Computed values

formula & space group & theory & E_form [eV atom⁻¹] \\
\hline
SrCaNCl & R3m, no. 160 & r2SCAN+rVV10 & -1.81 \\